Computed values

When the (100) surface of HfFeNiSi2 (space group I-4m2) (7.4 Å film) is calculated with HSE06 hybrid DFT, the DOS within ~0.2 eV of E<sub>F</sub> is 0.332 states/eV per atom, the DOS spin polarization near E<sub>F</sub> is 24.53 % and the maximum spin magnetic moment on a single atom is 2.568 μ_B.

We ran r2SCAN meta-GGA on a (11-20) film of PdSe (palladium(II) selenide) (≈11-Å-thick layer) and found that its DOS within ~0.2 eV of E<sub>F</sub> is 0.443 states/eV per atom.